First-principles data

The etch step (*O)2SiF2 + COF2(g) → (*O)SiF3 + *OCOF (COF2 breaking the Si-O back bond) on amorphous SiO2 with 4.1 F per nm² (at the Si that starts bonded to F at 1.56, F at 1.58, O at 1.60 and O at 1.61 Å, whose 1.61 Å bond breaks, 1.45 nm² cell) was studied in r2SCAN+rVV10 (remark: one patch of a glass that a learned potential made; one site of one small amorphous model; the surface is metastable, as it has a lower form; charges from the smooth valence density), where its net Bader charge on the atoms originating from the gas at the transition state equals -0.27 e and its total QTAIM charge of the gas-derived atoms with the reaction products adsorbed equals -0.27 e.